{"compound": "NiRu₃P₄", "space_group": "Pm", "method": "DFT-r2SCAN", "mean interband ε″ (800–2500 nm)": 21}
{"compound": "Sr₂Pd₁₅Bi₂", "space_group": "R3̄m", "method": "DFT-r2SCAN", "mean interband ε″ (800–2500 nm)": 54}
{"compound": "Sr2Ag2Sn3", "space_group": "Cmcm", "method": "DFT-r2SCAN", "mean interband ε″ (800–2500 nm)": 14}
{"compound": "BaIr₂Ga₉", "space_group": "P6/mmm", "method": "DFT-r2SCAN", "mean interband ε″ (800–2500 nm)": 16}
{"compound": "Ti4VIr3", "space_group": "Pmmm", "method": "DFT-r2SCAN", "mean interband ε″ (800–2500 nm)": 44}
{"compound": "Zr₅Mn", "space_group": "Cmmm", "method": "DFT-r2SCAN", "mean interband ε″ (800–2500 nm)": 42}
{"compound": "MgAu₃", "space_group": "P6₃/mmc", "method": "DFT-r2SCAN", "mean interband ε″ (800–2500 nm)": 41}
{"compound": "ScNbSnC", "space_group": "P6̄m2", "method": "DFT-r2SCAN", "mean interband ε″ (800–2500 nm)": 33}
{"compound": "Sc₃Ru₂Cu", "space_group": "Cmmm", "method": "DFT-r2SCAN", "mean interband ε″ (800–2500 nm)": 39}
{"compound": "YNiRuB₂", "space_group": "I4̄m2", "method": "DFT-r2SCAN", "mean interband ε″ (800–2500 nm)": 26}
{"compound": "La₂Zn₄Ga₃Ge", "space_group": "P4̄m2", "method": "DFT-r2SCAN", "mean interband ε″ (800–2500 nm)": 39}
{"compound": "NpRu₂RhB₂", "space_group": "Cmmm", "method": "DFT-r2SCAN", "mean interband ε″ (800–2500 nm)": 36}
{"compound": "BaAgSi₂", "space_group": "Cmcm", "method": "DFT-r2SCAN", "mean interband ε″ (800–2500 nm)": 22}
{"compound": "La₄AsTe₃", "space_group": "Cmmm", "method": "r²SCAN+rVV10", "mean interband ε″ (800–2500 nm)": 10}
{"compound": "HfTaGe", "space_group": "Pnma", "method": "DFT-r2SCAN", "mean interband ε″ (800–2500 nm)": 35}
{"compound": "La₂BeSb₄", "space_group": "P4̄m2", "method": "r²SCAN+rVV10", "mean interband ε″ (800–2500 nm)": 16}
{"compound": "Zr₂RhPd", "space_group": "Pmc2₁", "method": "DFT-r2SCAN", "mean interband ε″ (800–2500 nm)": 38}
{"compound": "ZrNi₅Al₂", "space_group": "I4/mmm", "method": "DFT-r2SCAN", "mean interband ε″ (800–2500 nm)": 30}
{"compound": "AuAsSe", "space_group": "P1", "method": "DFT-r2SCAN", "mean interband ε″ (800–2500 nm)": 10}
{"compound": "Ba4SrLa3Te8", "space_group": "R-3m", "method": "r²SCAN+rVV10", "mean interband ε″ (800–2500 nm)": 1.5}
{"compound": "YHf₃Pd₁₂", "space_group": "P4/mmm", "method": "DFT-r2SCAN", "mean interband ε″ (800–2500 nm)": 6.1}
{"compound": "Y₃Cu₄B₄C₃", "space_group": "I4/mmm", "method": "DFT-r2SCAN", "mean interband ε″ (800–2500 nm)": 18}
{"compound": "Ti₃Nb₂C₄", "space_group": "C2/m", "method": "DFT-r2SCAN", "mean interband ε″ (800–2500 nm)": 29}
{"compound": "Sc₃InSn₂", "space_group": "C2/c", "method": "DFT-r2SCAN", "mean interband ε″ (800–2500 nm)": 35}